Computed values

When a (10-10)-oriented surface of ReRu in P-3m1 (7.1 Å film) is calculated with LDA, the density of states within about 0.2 eV of the Fermi energy is 0.977 states/eV per atom. We ran r2SCAN on a (110)-oriented surface of B2 RhAl (12.7 Å film) and found that its density of states within about 0.2 eV of the Fermi energy is 0.298 states/eV per atom. We ran PBE on a (11-20)-oriented surface of CoAg in P-6m2 (4.1 Å film) and found that its density of states within about 0.2 eV of the Fermi energy is 0.983 states/eV per atom, its degree of spin polarisation around EF is -62.40 % and its largest local spin magnetic moment μ_spin is 1.926 Bohr magnetons. We ran PBEsol on YTh3 in Pm-3m and found that its density of states within about 0.2 eV of the Fermi energy is 1.450 states/eV per atom.